DFT results

Formula	Case	Theory	Remark	Result
gaseous MoF3Cl⁻	anion of: chlorotrifluoromolybdenum	ωB97M-V//ωB97X-D3(BJ)	-	ground state multiplicity M 4
gaseous Ga(OiPr)2⁺	cation of: diisopropoxogallium	ωB97M-V//ωB97X-D3(BJ)	-	ground state multiplicity M 1
gaseous FeBr⁻	anion of: iron monobromide	ωB97M-V//ωB97X-D3(BJ)	-	ground state multiplicity M 5
gaseous RuF3(OH)	name: trifluoro(hydroxo)ruthenium	ωB97M-V//ωB97X-D3(BJ)	a ground state's spin is unsure	ground state multiplicity M 5
gaseous MnI3⁻	anion of: manganese triiodide	ωB97M-V//ωB97X-D3(BJ)	-	ground state multiplicity M 6
gaseous IrOCl4	name: tetrachlorooxoiridium	ωB97M-V//ωB97X-D3(BJ)	-	ground state multiplicity M 2
gaseous FeF2⁺	cation of: iron difluoride	ωB97M-V//ωB97X-D3(BJ)	-	ground state multiplicity M 6
gaseous VMe2⁺	rearranged, cation of: dimethylvanadium	ωB97M-V//ωB97X-D3(BJ)	-	ground state multiplicity M 5
gaseous Mo(CO)2	name: dicarbonylmolybdenum	ωB97M-V//ωB97X-D3(BJ)	a ground state's spin is unsure	ground state multiplicity M 3
gaseous Ir(C5Me5)(C2H4)⁺	cation of: (ethylene)(pentamethylcyclopentadienyl)iridium	ωB97M-V//ωB97X-D3(BJ)	-	ground state multiplicity M 2
gaseous CI3⁻	anion of: triiodomethyl radical	ωB97M-V//ωB97X-D3(BJ)	-	ground state multiplicity M 1
gaseous BH(NEtMe)⁻	anion of: (ethylmethylamido)hydridoboron	ωB97M-V//ωB97X-D3(BJ)	the ion is at best metastable	ground state multiplicity M 1
gaseous SbEt2	-	ωB97M-V//PBE0-D3(BJ)	-	electronic ground-state spin multiplicity 2
gaseous As(CF3)	name: (trifluoromethyl)arsenic	ωB97M-V//ωB97X-D3(BJ)	-	ground state multiplicity M 3
gaseous TaCl3(NMe2)⁻	anion of: trichloro(dimethylamido)tantalum	ωB97M-V//ωB97X-D3(BJ)	a ground state's spin is unsure; spin-contaminated	ground state multiplicity M 1
gaseous PtMe	name: methylplatinum	ωB97M-V//ωB97X-D3(BJ)	-	ground state multiplicity M 2
gaseous NbBr4⁺	cation of: niobium tetrabromide	ωB97M-V//ωB97X-D3(BJ)	-	ground state multiplicity M 1
gaseous Ru(CO)2(PH3)⁺	cation of: dicarbonyl(phosphine)ruthenium	ωB97M-V//ωB97X-D3(BJ)	-	ground state multiplicity M 2
gaseous AsHI⁻	anion of: hydridoiodoarsenic	ωB97M-V//ωB97X-D3(BJ)	-	ground state multiplicity M 1
gaseous Ni(SiH3)(acac)	acac: acetylacetonate	ωB97M-V//ωB97X-D3(BJ)	-	multiplicity of the most stable spin state 3
gaseous PtMe(cod)⁺	cation of: (1,5-cyclooctadiene)(methyl)platinum	ωB97M-V//ωB97X-D3(BJ)	-	ground state multiplicity M 1
gaseous Hf(OMe)3⁻	anion of: trimethoxohafnium	ωB97M-V//ωB97X-D3(BJ)	-	ground state multiplicity M 1
gaseous RuOF	-	ωB97M-V//PBE0-D3(BJ)	a ground state's spin is unsure	electronic ground-state spin multiplicity 2
gaseous Hf(NMe2)⁺	cation of: (dimethylamido)hafnium	ωB97M-V//ωB97X-D3(BJ)	-	ground state multiplicity M 1